{"formula": "hexagonal MgO", "sg": "P6_3mc, No. 186", "case": "using the ZnO cell parameters", "xc": "PBE+D4", "electron band mass [m0]": 0.34}